{"compound": "C₁₅H₁₄N₄O₆", "space_group": "P-1", "method": "r2SCAN+rVV10", "electron band mass [mₑ]": 16.00}
{"compound": "Rb₃Ce₂BiSe₆", "space_group": "C2/m", "method": "r2SCAN+rVV10", "electron band mass [mₑ]": 31.00}
{"compound": "K3Sc3USe8", "space_group": "R-3m", "method": "r2SCAN+rVV10", "electron band mass [mₑ]": 2.70}
{"compound": "RbK2AgO2", "space_group": "Pnnm", "method": "DFT (r2SCAN)", "electron band mass [mₑ]": 0.90}
{"compound": "AcBeAlO₄", "space_group": "I-4", "method": "DFT (r2SCAN)", "electron band mass [mₑ]": 0.42}
{"compound": "BaCu(CO₃)F₂", "space_group": "Pbcm", "method": "DFT (r2SCAN)", "electron band mass [mₑ]": 9.30}
{"compound": "Mg₁₄FeVO₁₆", "space_group": "Pmmm", "method": "r2SCAN+U", "electron band mass [mₑ]": 8.10}
{"compound": "C17H14BrFO2S", "space_group": "P-1", "method": "r2SCAN+rVV10", "electron band mass [mₑ]": 4.10}
{"compound": "Na₂Ti(BO₃)₂", "space_group": "C2/m", "method": "DFT (r2SCAN)", "electron band mass [mₑ]": 2.90}
{"compound": "VOF2", "space_group": "P1", "method": "r2SCAN+U", "electron band mass [mₑ]": 11.00}
{"compound": "MgFeAlO₄", "space_group": "P4₁22", "method": "r2SCAN+U", "electron band mass [mₑ]": 24.00}
{"compound": "Li2MnSnS4", "space_group": "Pc", "method": "DFT (r2SCAN)", "electron band mass [mₑ]": 1.70}
{"compound": "Y₂TeO₆", "space_group": "P321", "method": "DFT (r2SCAN)", "electron band mass [mₑ]": 0.87}
{"compound": "C15H12O2", "space_group": "P21", "method": "r2SCAN+rVV10", "electron band mass [mₑ]": 2.90}
{"compound": "AgFeCr₂O₈", "space_group": "P-3m1", "method": "r2SCAN+U", "electron band mass [mₑ]": 1.80}
{"compound": "Cs₂AgVSe₄", "space_group": "Fddd", "method": "r2SCAN+rVV10", "electron band mass [mₑ]": 4.50}
{"compound": "ZnMo₂O₄", "space_group": "Fd-3m", "method": "r2SCAN+U", "electron band mass [mₑ]": 0.52}
{"compound": "La₂ZnNiO₆", "space_group": "R-3", "method": "r2SCAN+U", "electron band mass [mₑ]": 1.20}
{"compound": "C₉H₁₈ClNO₂", "space_group": "P2₁", "method": "r2SCAN+rVV10", "electron band mass [mₑ]": 14.00}
{"compound": "L-SbOF", "space_group": "Pnma", "method": "r2SCAN+rVV10", "electron band mass [mₑ]": 0.85}
{"compound": "C33H24N4", "space_group": "P1", "method": "r2SCAN+rVV10", "electron band mass [mₑ]": 3.40}
{"compound": "cubic perovskite AgZnF₃", "method": "DFT (r2SCAN)", "electron band mass [mₑ]": 0.44}
{"compound": "V₂OF₅", "space_group": "P1", "method": "r2SCAN+U", "electron band mass [mₑ]": 30.00}
{"compound": "K₃CeAc₂O₆", "space_group": "C2/m", "method": "r2SCAN+U", "electron band mass [mₑ]": 0.48}
{"compound": "KCuF₆", "space_group": "C2/m", "method": "DFT (r2SCAN)", "electron band mass [mₑ]": 2.90}
{"compound": "La₂MgO₄", "space_group": "Cmce", "method": "DFT (r2SCAN)", "electron band mass [mₑ]": 1.00}
{"compound": "LiPuO₃", "space_group": "Pnma", "method": "DFT (r2SCAN)", "electron band mass [mₑ]": 2.30}
{"compound": "Ge(SO₄)₂", "space_group": "R3", "method": "DFT (r2SCAN)", "electron band mass [mₑ]": 0.67}
{"compound": "AcNiOsO₆", "space_group": "P312", "method": "r2SCAN+U", "electron band mass [mₑ]": 3.10}
{"compound": "moganite (SiO₂)", "space_group": "C2/c", "measured": "SiO2 (amorphous): electron mass 0.5 m_e (film, tunnelling effective mass, thermally grown thin oxide, Fowler-Nordheim tunnelling)", "method": "DFT (r2SCAN)", "electron band mass [mₑ]": 0.51}
{"compound": "C₆H₇ClCoN₂O₃", "space_group": "P2₁/c", "method": "r2SCAN+rVV10", "electron band mass [mₑ]": 19.00}
{"compound": "C₁₂H₂₄N₁₀O₈Zn", "space_group": "P-1", "method": "r2SCAN+rVV10", "electron band mass [mₑ]": 7.80}